DFT results

Compound  System  Functional  Remark  q_stable at E_F = E_VBM of orthorhombic Hf0.5Zr0.5O2 [e]  Lowest-formation-energy charge state at the CBM of orthorhombic Hf0.5Zr0.5O2 [e]
an O vacancy with added H and F near the interface of orthorhombic Hf0.5Zr0.5O2(100) on amorphous SiO2  0.3 Å into the orthorhombic Hf0.5Zr0.5O2 from interface 1  TASK  one site in one model; shallow levels aren't counted  2  -2
missing oxygen atom near the interface of o-Hf0.5Zr0.5O2(100) on a-Al2O3  a-Al2O3 side, 5.1 Å from interface 1, site with 3 Al nearest neighbors  r²SCAN  one site in one model; shallow levels aren't counted; a nearby site is lower; a lower state of another sort isn't counted; a lower structure may be missing  2  0.00